Computed values

Within r2SCAN, Ca3RhIn intermetallic (Fmmm) is found to have a hyperbolic bandwidth of 0.00 eV and a ⟨ε_2^inter⟩ (800–2500 nm) of 27.
Y2Pd3AuSi4 (yttrium palladium gold silicide) (P-4m2) was studied in r2SCAN, where its optical reflectivity R at 450 nm equals 41 %, its optical reflectivity R at 550 nm equals 46 %, its optical reflectivity R at 633 nm equals 54 % and its optical reflectivity R at 650 nm equals 55 %.
ScCoNi2C (scandium cobalt nickel carbide) (P4/mmm) was studied in r2SCAN, where its average volume per atom equals 11.3 A^3/atom.
Within r²SCAN + spin-orbit coupling, LiS2 (lithium sulfide) (P2_1/c) is found to have a VB spin splitting of 0.00 meV, a valence-band linear Rashba/Dresselhaus spin-splitting coefficient of 0.00 eV Å, a CB spin splitting of 0.00 meV and a linear spin-splitting coefficient of the conduction band of 0.00 eV Å.